DFT results

[WF(OH)3(H2O)2](aq), octahedrally coordinated, triplet spin state | B3LYP-D4/C-PCM with 12 explicit outer waters | average W–F bond length 2.011 Å | mean tungsten–oxygen distance for coordinated OH⁻ 1.985 Å | average W–OH₂ bond length 2.218 Å | total number of HBs donated to the outer solvating waters 7 | number of hydrogen bonds donated to the solute by outer-shell water molecules 5